[DFT (r2SCAN)] Na3SeO4H (#215): average electron effective mass = 0.95 m_0
[r2SCAN+D3(BJ)] In2Ga2Se3Te (Cm): a-axis length = 16.77 Å, cell parameter along the b axis = 3.977 Å, unit-cell parameter c = 6.902 Å, D_calc = 5.346 g cm⁻³, mean nearest-neighbor separation = 2.539 Å, conventional unit-cell parameter β = 98.12 degrees
[DFT (r2SCAN)] Rb2ZnGeS4 (#121): mean atomic volume = 25.3 Å³/atom
[hybrid DFT (HSE06)] Cu2HgSnS2TeSe (#8): E_f = -0.35 eV/atom